Simulation summary

Niobium replacing hafnium next to fluorine replacing oxygen in m-HfO2 (charge +1, spin 1/2, on the O site with 3 Hf at a mean 2.08 Å, about C1 symmetry, nucleus: Nb with 6 O at 1.99 to 2.21 Å and 1 F at 2.22 Å, part of the defect and with the most spin) was studied in PBEsol on HSE06 geometries (remark: transition-metal guests' couplings missed their lab check; the orbital term is left out, and may be large), where its dipolar ⁹³Nb hyperfine coupling T (A∥ = A_iso + 2T) equals -101 MHz.